Relaxed structures from a DFT study of Cd on Al's site in InAl3As4 (P-43m)

They can include metastable forms and reference structures, such as a clean host or a free molecule. Learned potentials proposed many of the starting structures, and made any amorphous part.

A periodic cell (Al17As24CdIn6, charge -1), relaxed in r2SCAN:
48
Lattice="-5.7807 -5.7807 5.7807 -5.7807 5.7807 5.7807 -5.7807 0 -11.5614" pbc="T T T"
As -7.288 -1.497 -10.051
As -10.075 -1.537 -7.26
As -7.384 1.415 -7.21
Al -8.646 -2.924 -5.783
In -5.804 -0.023 -5.775
Al -8.698 2.856 -5.776
In -11.536 5.759 -5.791
As -9.962 -4.365 -4.349
As -7.29 -1.518 -4.252
As -10.074 1.496 -4.257
Cd -11.566 -2.896 -2.893
Al -5.791 -2.889 -2.871
Al -8.649 0.021 -2.863
Al -2.892 0.002 -2.889
Al -11.564 2.886 -2.89
As -7.292 -4.283 -1.497
As -4.28 -1.5 -1.499
As -13.053 1.495 -1.522
As -7.26 1.537 -1.501
As -10.054 4.279 -1.512
As -9.955 -1.432 -1.428
Al -8.649 -2.868 0.021
In -11.541 0.003 -0.001
In -5.787 0.003 0.005
Al -8.675 2.903 -0.003
As -10.05 -4.289 1.491
As -13.05 -1.532 1.478
As -7.275 -1.492 1.537
As -10.064 1.531 1.516
As -4.274 1.497 1.501
As -7.283 4.286 1.499
Al -11.549 -2.89 2.863
Al -5.801 -2.891 2.919
Al -14.423 -0.028 2.862
Al -8.673 0.027 2.892
Al -2.922 -0.029 2.92
Al -5.777 2.892 2.871
As -10.069 -1.496 4.244
As -7.298 -4.288 4.292
As -7.283 1.533 4.266
As -4.272 4.258 4.251
Al -8.697 -2.868 5.763
In -11.556 0.003 5.773
In -5.8 0.005 5.776
Al -8.67 2.903 5.788
As -7.389 -1.426 7.205
As -10.087 1.536 7.285
Al -8.696 0.021 8.644

A periodic cell (Al17As24CdIn6, charge +1, atomic moments summing to 1.1 μB), relaxed in r2SCAN:
48
Lattice="-5.7807 -5.7807 5.7807 -5.7807 5.7807 5.7807 -5.7807 0 -11.5614" pbc="T T T"
As -7.297 -1.492 -10.039
As -7.45 1.439 -7.202
Al -8.61 -2.883 -5.819
In -11.556 -0.023 -5.766
In -5.744 0.018 -5.803
Al -8.735 2.9 -5.739
As -9.901 -4.338 -4.352
As -7.266 -1.493 -4.292
As -10.089 1.493 -4.252
Cd -11.566 -2.92 -2.894
Al -8.613 0.041 -2.916
Al -2.89 -0.016 -2.89
Al -11.564 2.904 -2.89
As -7.257 -4.283 -1.505
As -4.275 -1.513 -1.509
As -13.039 1.497 -1.527
As -7.26 1.527 -1.509
As -10.044 4.284 -1.524
As -9.894 -1.432 -1.433
Al -8.605 -2.916 0.029
In -11.567 -0.02 -0.018
In -5.787 -0.01 -0.009
In -0.035 0.019 0.017
Al -8.664 2.898 -0.015
As -10.036 -4.276 1.499
As -13.046 -1.529 1.487
As -7.273 -1.493 1.524
As -10.042 1.505 1.493
As -4.308 1.498 1.507
As -7.285 4.272 1.507
Al -11.543 -2.899 2.871
Al -5.807 -2.897 2.907
Al -14.389 -0.027 2.895
Al -8.673 -0.005 2.891
Al -2.955 -0.028 2.884
Al -11.554 2.889 2.881
Al -5.798 2.889 2.902
As -7.309 -4.273 4.285
As -10.072 -1.5 4.253
As -4.297 -1.533 4.293
As -7.303 1.502 4.294
As -4.297 4.284 4.289
Al -8.74 -2.914 5.754
In -11.553 -0.009 5.784
Al -8.679 2.899 5.798
As -7.454 -1.429 7.217
As -10.087 1.531 7.291
Al -8.733 0.045 8.695

A periodic cell (Al17As24CdIn6, atomic moments summing to 0.6 μB), relaxed in r2SCAN:
48
Lattice="-5.7807 -5.7807 5.7807 -5.7807 5.7807 5.7807 -5.7807 0 -11.5614" pbc="T T T"
As -7.398 1.411 -7.222
Al -8.64 -2.9 -5.779
In -11.564 0 -5.775
In -5.787 -0.014 -5.79
Al -8.702 2.871 -5.78
In -11.561 5.771 -5.771
As -9.94 -4.366 -4.332
As -7.278 -1.507 -4.26
As -10.075 1.505 -4.262
Cd -11.572 -2.892 -2.892
Al -5.789 -2.898 -2.884
Al -2.893 -0.004 -2.89
Al -8.616 0.055 -2.89
Al -11.564 2.895 -2.891
As -7.274 -4.295 -1.503
As -4.28 -1.507 -1.512
As -13.058 1.509 -1.52
As -7.248 1.544 -1.502
As -10.05 4.273 -1.511
As -9.914 -1.407 -1.443
Al -8.633 -2.9 0.009
In -11.569 -0.005 -0.019
In -5.785 -0.005 -0.003
Al -8.666 2.899 -0.004
As -10.043 -4.286 1.487
As -13.045 -1.537 1.478
As -7.282 -1.493 1.523
As -1.516 -1.503 1.511
As -10.052 1.512 1.505
As -4.288 1.49 1.507
As -7.284 4.279 1.509
Al -11.531 -2.893 2.868
Al -5.818 -2.894 2.914
Al -14.406 -0.045 2.881
Al -8.673 0.005 2.893
Al -2.937 -0.04 2.906
Al -5.78 2.889 2.885
As -7.306 -4.284 4.297
As -10.063 -1.499 4.256
As -4.302 -1.539 4.3
As -7.294 1.519 4.274
As -4.281 4.273 4.262
Al -8.708 -2.889 5.778
In -11.554 -0.008 5.782
Al -8.68 2.899 5.786
As -7.416 -1.403 7.224
As -10.099 1.545 7.286
Al -8.726 0.053 8.662

A periodic cell (Al35As48CdIn12, charge -1), relaxed in r2SCAN:
96
Lattice="5.7807 11.5614 5.7807 5.7807 5.7807 -11.5614 -5.7807 11.5614 -5.7807" pbc="T T T"
Al 0.003 14.456 -14.449
As 4.257 13.08 -13.081
As 1.501 15.85 -13.067
In 0.006 11.569 -11.567
In 5.754 11.567 -11.564
Al 2.882 14.456 -11.569
In -0.03 17.349 -11.564
In 5.776 23.132 -11.562
Al 2.911 20.251 -11.546
As 4.179 10.122 -10.131
As 1.496 13.089 -10.061
As 4.282 15.83 -10.062
As 1.512 18.843 -10.061
As -1.51 15.826 -10.044
As 7.292 18.838 -10.044
As 4.296 21.619 -10.04
Al 0.011 8.663 -8.671
Cd 5.783 8.668 -8.67
Al 2.869 11.563 -8.696
Al 5.783 14.438 -8.672
Al 0.002 14.452 -8.682
Al 2.889 17.33 -8.678
Al 0.001 20.224 -8.68
Al 5.783 20.23 -8.671
Al 2.893 23.118 -8.668
Al 8.668 23.115 -8.672
As 1.511 10.047 -7.281
As -1.482 13.062 -7.317
As 4.269 13.055 -7.296
As 1.507 15.829 -7.287
As 7.284 15.827 -7.281
As 4.273 18.841 -7.298
As 10.049 18.844 -7.282
As 1.502 21.613 -7.286
As 7.269 21.613 -7.301
As 4.268 24.636 -7.288
As 4.162 7.214 -7.225
As 7.388 10.126 -7.211
Al 2.885 2.884 -5.769
In 0 5.785 -5.77
Al 2.867 8.634 -5.759
In -5.752 11.561 -5.785
In 0.003 11.558 -5.788
In 5.807 11.568 -5.779
Al -2.865 14.415 -5.793
Al 2.894 14.437 -5.785
Al 8.681 14.456 -5.767
In 0 17.337 -5.784
In 5.784 17.343 -5.778
Al 2.896 20.224 -5.787
Al 8.653 20.247 -5.79
As -1.476 10.029 -4.285
As 4.28 10.049 -4.29
As -4.169 12.99 -4.341
As 1.511 13.059 -4.27
As 7.291 13.081 -4.254
As -1.502 15.833 -4.281
As 4.277 15.826 -4.28
As 10.064 15.848 -4.272
As 1.517 18.839 -4.281
As 7.293 18.837 -4.271
As 4.289 21.608 -4.289
As 1.494 7.272 -4.234
Al 0.001 2.882 -2.879
Al 2.883 5.755 -2.876
Al -0.004 8.655 -2.881
Al -2.865 11.532 -2.917
Al 2.889 11.534 -2.894
Al -0.002 14.444 -2.891
Al 5.766 14.435 -2.88
Al -2.861 17.348 -2.864
Al 2.891 17.325 -2.891
Al 8.643 17.307 -2.861
Al 0.025 20.234 -2.898
Al 2.906 23.107 -2.895
As 1.501 4.262 -1.483
As 4.27 7.284 -1.512
As 1.5 10.045 -1.498
As -1.514 13.066 -1.512
As 4.252 13.056 -1.51
As 1.499 15.832 -1.498
As 7.25 15.805 -1.488
As 4.274 18.839 -1.516
As -1.485 18.881 -1.511
As 1.52 21.605 -1.52
Al 2.888 8.658 0.007
In -0.002 11.568 -0.004
In 5.779 11.564 -0.004
Al 2.886 14.444 0.008
Al 2.898 20.224 -0.004
As 1.513 7.271 1.513
As 4.285 10.048 1.501
As 7.287 13.054 1.516
As 4.276 15.829 1.507
As 1.51 18.85 1.506
Al 2.9 11.546 2.898

A periodic cell (Al35As48CdIn12, atomic moments summing to 0.6 μB), relaxed in r2SCAN:
96
Lattice="5.7807 11.5614 5.7807 5.7807 5.7807 -11.5614 -5.7807 11.5614 -5.7807" pbc="T T T"
Al 2.89 11.56 -14.45
Al 0.005 14.46 -14.449
As 4.262 13.082 -13.075
As 1.505 15.848 -13.064
In 0.004 11.577 -11.567
In 5.762 11.583 -11.556
Al 2.888 14.464 -11.563
In -0.016 17.352 -11.559
Al 2.923 20.25 -11.546
As 4.182 10.127 -10.124
As 1.488 13.097 -10.058
As 4.285 15.837 -10.061
As 1.514 18.849 -10.062
As -1.515 15.832 -10.04
As 7.296 18.846 -10.044
As 4.3 21.624 -10.042
Al 0.004 8.672 -8.67
Cd 5.777 8.683 -8.666
Al -2.878 11.569 -8.67
Al 2.865 11.586 -8.692
Al 0.003 14.473 -8.674
Al 5.788 14.453 -8.671
Al 2.896 17.343 -8.678
Al 0.008 20.234 -8.681
Al 5.788 20.237 -8.671
Al 2.897 23.123 -8.671
As 1.512 10.054 -7.288
As -1.487 13.076 -7.298
As 4.276 13.065 -7.297
As 1.511 15.843 -7.284
As 7.289 15.837 -7.281
As 4.276 18.853 -7.296
As 10.053 18.857 -7.278
As 1.506 21.621 -7.288
As 7.27 21.621 -7.297
As 4.269 24.642 -7.289
As 4.168 7.198 -7.229
As 7.404 10.123 -7.225
Al 2.885 2.889 -5.774
In -0.002 5.785 -5.774
Al -2.882 8.669 -5.777
Al 2.872 8.652 -5.769
In -5.768 11.573 -5.779
In 0.006 11.57 -5.785
In 5.8 11.567 -5.793
Al 2.896 14.45 -5.785
Al -2.865 14.457 -5.781
Al 8.68 14.462 -5.771
In 0.008 17.358 -5.781
In 5.781 17.35 -5.782
Al 2.899 20.239 -5.786
Al 8.648 20.254 -5.786
As 1.495 7.277 -4.25
As -1.468 10.032 -4.284
As 4.284 10.05 -4.295
As -4.159 12.981 -4.338
As 1.517 13.065 -4.275
As 7.293 13.075 -4.268
As -1.491 15.848 -4.273
As 4.279 15.834 -4.283
As 10.064 15.847 -4.273
As 7.288 18.845 -4.273
As 1.524 18.853 -4.277
As 4.285 21.623 -4.281
Al 0.004 2.894 -2.876
Al 2.889 5.779 -2.878
Al 0.005 8.662 -2.876
Al -2.849 11.534 -2.897
Al 2.893 11.543 -2.897
Al 5.763 14.435 -2.892
Al 0.007 14.451 -2.89
Al 2.893 17.335 -2.89
Al 8.632 17.308 -2.873
Al -2.849 17.374 -2.867
Al 0.025 20.247 -2.896
As 1.504 4.278 -1.484
As 4.277 7.295 -1.509
As 1.51 10.048 -1.499
As -1.499 13.069 -1.506
As 4.257 13.06 -1.512
As 1.507 15.835 -1.5
As 7.249 15.803 -1.497
As 4.275 18.847 -1.511
As -1.475 18.89 -1.504
As 1.525 21.616 -1.513
Al 2.898 8.672 0.009
In 0.011 11.569 0
In 5.784 11.572 -0.006
Al 2.891 14.449 0.007
In 0.002 17.354 -0.001
As 1.517 7.284 1.512
As 4.29 10.062 1.505
As 7.285 13.067 1.516
As 4.278 15.833 1.51
As 1.511 18.853 1.509
Al 2.901 11.559 2.9

A periodic cell (Al35As48CdIn12, charge +1, atomic moments summing to 1.1 μB), relaxed in r2SCAN:
96
Lattice="5.7807 11.5614 5.7807 5.7807 5.7807 -11.5614 -5.7807 11.5614 -5.7807" pbc="T T T"
Al -0.003 14.465 -14.449
As 4.261 13.075 -13.069
As 1.501 15.851 -13.062
In -0.006 11.579 -11.566
In 5.763 11.575 -11.557
Al 2.887 14.465 -11.563
In -0.015 17.357 -11.557
Al 2.933 20.235 -11.527
As 4.166 10.112 -10.116
As 1.485 13.101 -10.063
As 4.285 15.838 -10.06
As 1.511 18.846 -10.051
As 7.293 13.059 -10.045
As -1.526 15.833 -10.043
As 4.306 21.628 -10.034
As 7.29 24.643 -10.047
Al -0.009 8.679 -8.669
Cd 5.775 8.682 -8.673
Al -2.884 11.57 -8.677
Al 2.852 11.589 -8.689
Al 5.782 14.45 -8.673
Al 0 14.474 -8.676
Al 2.895 17.338 -8.672
Al 5.784 20.231 -8.669
Al 2.892 23.119 -8.665
Al 8.667 23.123 -8.672
As 1.498 10.062 -7.287
As -1.489 13.071 -7.308
As 4.27 13.064 -7.295
As 1.507 15.841 -7.286
As 7.281 15.84 -7.283
As 4.27 18.854 -7.294
As 10.05 18.857 -7.283
As 1.5 21.619 -7.284
As 7.261 21.629 -7.302
As 4.265 24.646 -7.29
As 4.153 7.213 -7.204
As 7.412 10.116 -7.2
In -0.015 5.791 -5.778
Al -2.887 8.676 -5.773
Al 2.849 8.678 -5.755
In -0.001 11.579 -5.78
In 5.778 11.564 -5.79
Al -2.854 14.46 -5.8
Al 2.888 14.45 -5.786
Al 8.669 14.46 -5.782
In 0.011 17.359 -5.782
In 5.771 17.351 -5.787
Al 2.893 20.239 -5.784
Al 8.633 20.253 -5.806
As -1.475 10.039 -4.282
As 4.276 10.053 -4.28
As -4.15 12.997 -4.337
As 1.514 13.067 -4.272
As 7.293 13.072 -4.266
As -1.488 15.841 -4.278
As 4.272 15.835 -4.285
As 10.054 15.85 -4.274
As 1.521 18.852 -4.274
As 7.276 18.855 -4.277
As 4.278 21.625 -4.283
As 1.482 7.275 -4.249
Al 0.001 2.896 -2.885
Al 2.885 5.788 -2.879
Al -0.001 8.671 -2.873
Al 5.783 8.673 -2.893
Al -2.848 11.542 -2.887
Al 2.886 11.553 -2.888
Al 5.755 14.441 -2.896
Al 0.011 14.456 -2.886
Al 2.89 17.338 -2.889
Al 8.625 17.326 -2.889
Al -2.849 17.362 -2.885
Al 0.02 20.245 -2.897
As 1.498 4.278 -1.487
As 4.275 7.291 -1.506
As 1.509 10.046 -1.496
As -1.493 13.071 -1.502
As 4.259 13.062 -1.507
As 1.508 15.84 -1.498
As 7.247 15.815 -1.501
As -1.479 18.879 -1.499
As 4.266 18.852 -1.51
As 1.519 21.624 -1.506
In 0.001 0.021 0.002
Al 2.897 8.669 0.006
In 0.012 11.568 0.003
In 5.778 11.569 -0.004
Al 2.89 14.453 0.004
Al 8.659 14.455 0.001
In 0.007 17.355 0.003
As 4.282 10.056 1.51
As 1.514 13.068 1.515
As 7.279 13.068 1.511
As 4.274 15.835 1.509
Al 2.894 11.558 2.893

A periodic cell (Al17As24CdIn6, charge +1, net moment 2 μB), relaxed in HSE06:
48
Lattice="-5.7807 -5.7807 5.7807 -5.7807 5.7807 5.7807 -5.7807 0 -11.5614" pbc="T T T"
As -7.301 -1.492 -10.039
As -7.454 1.446 -7.207
Al -8.605 -2.882 -5.822
In -11.552 -0.02 -5.768
In -5.743 0.017 -5.805
Al -8.741 2.902 -5.737
As -9.895 -4.33 -4.347
As -7.263 -1.496 -4.293
As -10.091 1.493 -4.247
Cd -11.565 -2.921 -2.894
Al -8.604 0.047 -2.921
Al -2.891 -0.014 -2.891
Al -11.564 2.908 -2.891
As -7.257 -4.284 -1.509
As -4.271 -1.515 -1.508
As -13.036 1.496 -1.533
As -7.26 1.532 -1.509
As -10.042 4.284 -1.525
As -9.884 -1.429 -1.437
Al -8.6 -2.918 0.029
In -11.572 -0.02 -0.016
In -5.787 -0.01 -0.013
In -0.035 0.021 0.021
Al -8.667 2.898 -0.013
As -10.034 -4.276 1.495
As -13.045 -1.536 1.489
As -7.272 -1.493 1.525
As -10.043 1.502 1.493
As -4.308 1.495 1.509
As -7.287 4.269 1.509
Al -11.538 -2.901 2.871
Al -5.811 -2.899 2.908
Al -14.387 -0.029 2.894
Al -8.674 -0.004 2.89
Al -2.957 -0.029 2.885
Al -11.552 2.89 2.882
Al -5.798 2.887 2.9
As -7.312 -4.274 4.287
As -10.073 -1.498 4.254
As -4.299 -1.538 4.293
As -7.304 1.5 4.292
As -4.301 4.284 4.291
Al -8.745 -2.916 5.754
In -11.554 -0.009 5.788
Al -8.678 2.897 5.798
As -7.461 -1.428 7.221
As -10.089 1.533 7.292
Al -8.741 0.049 8.699

A periodic cell (Al17As24CdIn6, net moment 1 μB), relaxed in HSE06:
48
Lattice="-5.7807 -5.7807 5.7807 -5.7807 5.7807 5.7807 -5.7807 0 -11.5614" pbc="T T T"
As -7.302 -1.494 -10.036
As -7.381 1.419 -7.193
Al -8.626 -2.881 -5.8
In -5.791 -0.018 -5.773
Al -8.713 2.857 -5.77
As -9.908 -4.335 -4.322
As -7.266 -1.522 -4.263
As -10.091 1.494 -4.264
Cd -11.635 -2.9 -2.904
Al -8.615 0.044 -2.922
Al -2.892 -0.007 -2.884
Al -11.562 2.895 -2.895
As -7.263 -4.301 -1.501
As -4.284 -1.511 -1.508
As -13.061 1.501 -1.536
As -7.255 1.529 -1.51
As -10.058 4.277 -1.508
As -9.885 -1.436 -1.433
Al -8.611 -2.929 0.034
In -11.595 -0.021 -0.03
In -5.775 0.004 0.005
In -0.023 0.011 0.021
Al -8.668 2.897 -0.015
As -10.047 -4.293 1.496
As -13.059 -1.544 1.479
As -7.275 -1.495 1.525
As -10.055 1.495 1.483
As -4.279 1.508 1.516
As -7.29 4.282 1.497
Al -11.534 -2.89 2.866
Al -5.805 -2.896 2.919
Al -14.4 -0.046 2.899
Al -8.669 0.008 2.891
Al -2.931 -0.019 2.931
Al -11.563 2.873 2.894
Al -5.79 2.905 2.885
As -10.068 -1.498 4.247
As -7.312 -4.274 4.296
As -4.311 -1.529 4.303
As -7.296 1.534 4.259
Al -8.706 -2.863 5.778
In -11.545 -0.012 5.786
In -5.815 0.016 5.765
Al -8.675 2.9 5.786
As -7.388 -1.412 7.213
As -10.095 1.543 7.284
Al -8.713 0.035 8.639
As -10.059 -1.493 10.056

A periodic cell (Al17As24CdIn6, charge -1), relaxed in HSE06:
48
Lattice="-5.7807 -5.7807 5.7807 -5.7807 5.7807 5.7807 -5.7807 0 -11.5614" pbc="T T T"
As -7.289 -1.494 -10.048
Al -8.703 -0.027 -8.636
As -10.075 -1.54 -7.259
As -7.377 1.423 -7.217
Al -8.647 -2.928 -5.782
In -5.808 -0.023 -5.772
Al -8.698 2.852 -5.776
In -11.534 5.758 -5.792
As -9.969 -4.357 -4.342
As -10.075 1.494 -4.254
As -7.292 -1.526 -4.247
Cd -11.566 -2.896 -2.893
Al -5.791 -2.89 -2.864
Al -8.649 0.02 -2.862
Al -2.892 0.004 -2.89
Al -11.563 2.887 -2.891
As -7.298 -4.283 -1.499
As -4.277 -1.498 -1.496
As -13.051 1.496 -1.526
As -7.258 1.54 -1.507
As -10.055 4.284 -1.512
As -9.962 -1.438 -1.438
Al -8.65 -2.863 0.019
In -11.541 0.004 -0.001
In -5.788 0.004 0.006
Al -8.677 2.901 -0.005
As -10.047 -4.289 1.486
As -13.049 -1.537 1.477
As -7.276 -1.495 1.54
As -10.066 1.534 1.519
As -4.268 1.497 1.501
As -7.286 4.285 1.496
Al -11.544 -2.891 2.858
Al -5.803 -2.892 2.922
Al -14.424 -0.027 2.855
Al -8.673 0.028 2.891
Al -5.777 2.891 2.865
As -10.069 -1.497 4.242
As -4.27 4.253 4.247
As -7.299 -4.289 4.296
As -7.282 1.536 4.262
Al -8.695 -2.864 5.765
In -11.555 0.005 5.772
In -5.8 0.006 5.775
Al -8.668 2.901 5.79
As -7.382 -1.433 7.214
As -10.087 1.538 7.289
Al -8.695 0.02 8.643

A periodic cell (Al17As24CdIn6, charge +1, net moment 2 μB), relaxed in DD-RSH-CAM:
48
Lattice="-5.7807 -5.7807 5.7807 -5.7807 5.7807 5.7807 -5.7807 0 -11.5614" pbc="T T T"
As -7.463 1.441 -7.202
Al -8.601 -2.882 -5.825
In -11.553 -0.02 -5.768
In -5.743 0.017 -5.805
Al -8.744 2.901 -5.734
As -9.886 -4.335 -4.352
As -7.265 -1.496 -4.292
As -10.092 1.493 -4.244
Cd -11.565 -2.919 -2.894
Al -8.602 0.049 -2.92
Al -2.891 -0.015 -2.891
Al -11.564 2.91 -2.891
As -7.258 -4.284 -1.508
As -4.27 -1.517 -1.51
As -13.035 1.495 -1.536
As -7.259 1.535 -1.508
As -10.041 4.283 -1.525
As -9.875 -1.424 -1.432
Al -8.598 -2.918 0.031
In -11.571 -0.019 -0.016
In -5.787 -0.01 -0.013
In -0.035 0.021 0.021
Al -8.667 2.899 -0.013
As -10.032 -4.276 1.495
As -13.045 -1.539 1.489
As -7.271 -1.492 1.527
As -1.521 -1.492 1.523
As -10.041 1.504 1.495
As -4.307 1.495 1.509
As -7.288 4.268 1.51
Al -11.537 -2.902 2.869
Al -5.812 -2.899 2.91
Al -14.384 -0.032 2.894
Al -8.674 -0.004 2.891
Al -2.961 -0.032 2.886
Al -11.553 2.889 2.883
Al -5.797 2.887 2.899
As -7.314 -4.275 4.287
As -10.074 -1.498 4.251
As -4.3 -1.541 4.294
As -7.305 1.502 4.29
As -4.3 4.282 4.289
Al -8.747 -2.916 5.751
In -11.554 -0.01 5.788
Al -8.678 2.897 5.798
As -7.47 -1.423 7.216
As -10.09 1.536 7.292
Al -8.743 0.051 8.699

A periodic cell (Al17As24CdIn6, net moment 1 μB), relaxed in DD-RSH-CAM:
48
Lattice="-5.7807 -5.7807 5.7807 -5.7807 5.7807 5.7807 -5.7807 0 -11.5614" pbc="T T T"
In -5.796 0.008 -11.542
As -7.301 -1.493 -10.037
As -7.394 1.415 -7.192
Al -8.626 -2.886 -5.797
In -5.787 -0.018 -5.776
Al -8.717 2.86 -5.768
As -9.906 -4.343 -4.326
As -7.267 -1.523 -4.26
As -10.09 1.496 -4.259
Cd -11.63 -2.898 -2.902
Al -8.611 0.047 -2.918
Al -2.892 -0.006 -2.885
Al -11.563 2.897 -2.894
As -7.266 -4.3 -1.5
As -4.28 -1.513 -1.509
As -13.059 1.503 -1.535
As -7.253 1.535 -1.511
As -10.054 4.276 -1.512
As -9.878 -1.426 -1.429
Al -8.611 -2.922 0.034
In -11.591 -0.022 -0.028
In -5.777 0.003 0.001
Al -8.67 2.896 -0.015
As -10.042 -4.292 1.494
As -13.058 -1.547 1.482
As -7.273 -1.494 1.529
As -10.055 1.499 1.486
As -4.279 1.505 1.514
As -7.293 4.279 1.499
Al -11.531 -2.892 2.864
Al -5.809 -2.897 2.922
Al -14.398 -0.045 2.896
Al -8.672 0.009 2.889
Al -2.935 -0.023 2.928
Al -11.563 2.873 2.898
Al -5.789 2.902 2.882
As -10.067 -1.499 4.244
As -7.313 -4.277 4.299
As -4.308 -1.536 4.302
As -7.299 1.535 4.258
Al -8.711 -2.867 5.774
In -11.545 -0.013 5.786
In -5.809 0.014 5.765
Al -8.675 2.901 5.788
As -7.406 -1.404 7.21
As -10.097 1.547 7.287
Al -8.721 0.042 8.646
As -10.059 -1.499 10.051

A periodic cell (Al17As24CdIn6, charge -1), relaxed in DD-RSH-CAM:
48
Lattice="-5.7807 -5.7807 5.7807 -5.7807 5.7807 5.7807 -5.7807 0 -11.5614" pbc="T T T"
As -7.288 -1.497 -10.051
As -10.075 -1.537 -7.26
As -7.384 1.415 -7.21
Al -8.646 -2.924 -5.783
In -5.804 -0.023 -5.775
Al -8.698 2.856 -5.776
In -11.536 5.759 -5.791
As -9.962 -4.365 -4.349
As -7.29 -1.518 -4.252
As -10.074 1.496 -4.257
Cd -11.566 -2.896 -2.893
Al -5.791 -2.889 -2.871
Al -8.649 0.021 -2.863
Al -2.892 0.002 -2.889
Al -11.564 2.886 -2.89
As -7.292 -4.283 -1.497
As -4.28 -1.5 -1.499
As -13.053 1.495 -1.522
As -7.26 1.537 -1.501
As -10.054 4.279 -1.512
As -9.955 -1.432 -1.428
Al -8.649 -2.868 0.021
In -11.541 0.003 -0.001
In -5.787 0.003 0.005
Al -8.675 2.903 -0.003
As -10.05 -4.289 1.491
As -13.05 -1.532 1.478
As -7.275 -1.492 1.537
As -10.064 1.531 1.516
As -4.274 1.497 1.501
As -7.283 4.286 1.499
Al -11.549 -2.89 2.863
Al -5.801 -2.891 2.919
Al -14.423 -0.028 2.862
Al -8.673 0.027 2.892
Al -2.922 -0.029 2.92
Al -5.777 2.892 2.871
As -10.069 -1.496 4.244
As -7.298 -4.288 4.292
As -7.283 1.533 4.266
As -4.272 4.258 4.251
Al -8.697 -2.868 5.763
In -11.556 0.003 5.773
In -5.8 0.005 5.776
Al -8.67 2.903 5.788
As -7.389 -1.426 7.205
As -10.087 1.536 7.285
Al -8.696 0.021 8.644
